According to r²SCAN+rVV10, CrSeAt [Pmmn] has a V/N of 28.7 Å^3/atom.